Crystal; Space group; Case; Method; Remark; Result
SrCd; Pm-3m; -; r²SCAN; -; "density of electronic states g(E) within roughly 0.2 eV on either side of the Fermi level 0.688 states/eV per atom; average v_F 6.306 10⁵ m/s"
ordered Cd0.5Hg0.5Se; #115; -; DFT-LDA; doubtful; "elastic stiffness c44 21.72 GPa; ν (Hill average) 0.387; longitudinal wave speed c_L in a polycrystal 3.297 km/s; transverse sound velocity v_t of the polycrystalline aggregate 1.417 km/s; Θ_D (elastic) 157.4 K"
ZnSbAsO; P4/nmm; at 3 GPa; DFT-LDA; -; density of electronic states g(E) within roughly 0.2 eV on either side of the Fermi level 0.136 states/eV per atom
Mg; Im-3m; -; WC; -; density of electronic states g(E) within roughly 0.2 eV on either side of the Fermi level 0.430 states/eV per atom